Computed values

According to GFN1-xTB (tight binding), zincblende SiGe [F4̄3m, no. 216] has a longitudinal sound speed in the polycrystalline material of 5.967 km/s, an aggregate shear-wave velocity V_S of 3.294 km/s and a Θ_D (elastic) of 383.5 K.